Simulation summary

Calculations on the B + Mn system (two neutral atoms in free space) (for the lowest-energy unrestricted determinant found) with scalar-relativistic r²SCAN yield a ⟨S^2⟩ at 1.4 Å separation of 2.63, a ⟨S^2⟩ at 1.5 Å separation of 6.23 and a ⟨S^2⟩ at 1.6 Å separation of 6.40.
With DD-PBE0, we obtain for interstitial O in amorphous InGaZnO4 (cooling rate of 3 × 10¹² K/s) (at a site where it rests at charge 0 as a peroxide ion, with O bonded to Ga at 2.04 Å, Zn at 2.13 Å, In at 2.27 Å, and O bonded to In at 2.16 Å, In at 2.20 Å, Fermi level at the conduction band minimum, against ½O2) (remark: a learned potential made the glass; not checked against measurements, and a related check on crystals missed; a single hole may be bound too weakly; one site in one model) a defect formation energy, q = -1 of 0.08 eV.
With HSE06-D3(BJ)//r²SCAN+rVV10 with a ωB97M-V cluster correction, we obtain for the etch step (*O)3Si(OH) + HF(g) + HF(g) → (*O)3SiF + HF(g) + H2O(g) (HF replacing OH, with a second HF as the proton's relay) on amorphous SiO2 with a surface concentration of 1.4 free –OH sites/nm² (at the Si atom initially coordinated to four O atoms at 1.62, 1.64, 1.64 and 1.66 Å, breaking the 1.62 Å bond, 1.45 nm² supercell) (remark: r2SCAN+rVV10 missed its lab check on barriers; one patch of a glass that a learned potential made; one site of one small amorphous model; other bonds change too; the surface is metastable, as it has a lower form) a reaction barrier measured from the adsorbed initial state of 0.71 eV, a ΔETS vs. isolated reactants of -0.15 eV, a reverse barrier height measured from the adsorbed product state of 0.99 eV and an overall energy barrier (largest increase from any state to a subsequent one, including desorption) of 0.74 eV.
Calculations on a Ru atom (in C7H9Ru; bonded to 5 C, and to 3 O of the surface) of the adsorbed product of the step O-H* + Ru(EtCp)2 → O-Ru(EtCp)* + EtCpH on (0001)-oriented α-Al2O3 with its surface hydroxylated to 15.3 bridging OH per nm² (surface concentration Γ = 0.73 nm⁻²) with PBEsol ΔSCF on r²SCAN+rVV10 geometries (remark: not checked against measurements; the product may have lower forms; less sure for a transition metal in a compound) yield a core-level Ru 3d5/2 binding-energy shift (relative to Ru bonded to 10 C in gaseous Ru(EtCp)2) of -1.27 eV.
With ωB97M-V/SMD//B3LYP-D4, we obtain for the second transition state in the aqueous cleavage of the B-O bond of BF2-OSi(OH)3 (a cluster model of borosilicate glass) by F⁻ (3 further explicit waters, etchant at 1 mol/L, associative path; at this point: H transfer) a bond order (Wiberg) of the B–O linkage to the departing fragment of 0.73, an IAO partial charge of the central B of 0.98 e and an IAO partial charge of the leaving oxygen atom of -0.94 e.
With a collision-limit estimate on ωB97M(2)//PBE0-D3(BJ), we obtain for the gas-phase reaction Ag(hfac)(C2H4) → Ag(hfac) + C2H4 (hfac: hexafluoroacetylacetonato) (remark: not checked against measurements) a log10 k∞ (s⁻¹), upper bound, 200 °C of 5.4, a log10 k∞ (s⁻¹), upper bound, 300 °C of 7.7 and a log10 k∞ (s⁻¹), upper bound, 400 °C of 9.2.
With r²SCAN+rVV10, we obtain for a free-standing ZrO2 slab (parent phase: polar orthorhombic Pca21, orientation: (100), cation layers: 6) (polar axis along c, 2 O replaced by NH on each surface per 26 Å² cell) (remark: not checked against measurements) a cation sublattice layer spacing L1–L2 (L1 at the surface, both faces averaged) of 2.558 angstrom, a cation sublattice layer spacing L2–L3 (L1 at the surface, both faces averaged) of 2.646 angstrom and a cation sublattice layer spacing L3–L4 (L1 at the surface, both faces averaged) of 2.647 angstrom.
With transition-state theory on rev-vdW-DF2//r²SCAN+rVV10, we obtain for the reaction Hthd → thd* + H* (by O-H scission; Hthd = 2,2,6,6-tetramethyl-3,5-heptanedione (enol)) on bare Cu(111) (1.48 nm² cell, gas at 10 Pa) (remark: this method missed its lab check on sticking probabilities; assumes that the H is carried off) a log10 of the net turnover frequency in s⁻¹ at 150 °C, neglecting competing reactions of -3.8, a log10 of the net turnover frequency in s⁻¹ at 250 °C, neglecting competing reactions of -3.1, a log10 of the net turnover frequency in s⁻¹ at 350 °C, neglecting competing reactions of -2.6 and a log10 of the net turnover frequency in s⁻¹ at 450 °C, neglecting competing reactions of -2.2.
Calculations on Rh(acac)2* on the Rh(111) surface (acac: acetylacetonate) with optB88-vdW//rev-vdW-DF2 (remark: the same calculation in rev-vdW-DF2 missed its lab check) yield an E_form using solid Rh and CH4, H2O and H2 gases as references of 8.48 eV.
With r2SCAN meta-GGA, we obtain for an As_2O≡Ga• centre near the interface of Al2O3 on Ga-terminated GaAs(001) (0.5 Å into the GaAs from interface 2, the lower cation-terminated (001) face of GaAs against Al2O3, total charge 0, reaction: Ga• + NH3 → Ga-NH2 + H) (remark: one path at one site in one model; the released atom ends up bonded, not free; not checked against measurements) a reverse energy barrier of 0.39 eV.
With r2SCAN meta-GGA, we obtain for P21/c-phase Hf0.5Zr0.5O2 with 12.5% of the cation sites taken by Nb and 6.25% of the anion sites taken by N (zero stress, one Hf14Zr14Nb4O60N4 special quasirandom structure (SQS)) (remark: not checked against measurements) an orientationally averaged ε∞ of 5.15.
With r²SCAN+rVV10, we obtain for Ni_Se defect in a free-standing 2H-MoSe2 monolayer (remark: not checked against measurements) a formation energy when neutral (from fcc Ni and solid Se) of 3.46 eV.
Calculations on the aqueous equilibrium [VO(OH)3] + Cl⁻ + H2O + H⁺ ⇌ [VO2Cl(H2O)3] with PBE0-D3(BJ)/SMD//B3LYP-D4 with 12 explicit outer waters (remark: not checked against measurements, and ωB97M-V/SMD's mean absolute error on binding constants is 1.8 log units) yield a base-10 logarithm of the equilibrium constant at 25 °C of -7.5.
With DD-RSH-CAM, we obtain for Sb incorporated on the Al sublattice in zinc-blende aluminum arsenide an emission FWHM at room temperature for electron capture in charge state +2 of 0.29 eV.
Calculations on the gas-phase dissociation Ga(allyl)Me2⁺ → GaMe2⁺ + allyl with ωB97M-V//ωB97X-D3(BJ) (remark: not checked against measurements) yield an energy of dissociation at 0 K of 0.91 eV.
Calculations on an O vacancy defect in wurtzite beryllium oxide (charge -2, atom: Be with 3 O at 1.72 to 2.24 Å and 3 Be at 2.03 to 2.23 Å, 1.2 Å from the defect) with r²SCAN ΔSCF (remark: such values missed their lab check, which had only other elements) yield a ΔEB(Be 1s) relative to the perfect crystal of -2.98 eV, an initial-state Be 1s binding-energy shift with respect to the pristine crystal of -1.57 eV and a ΔEB(Be 1s) due to final-state effects (vs. the pristine host) of -1.41 eV.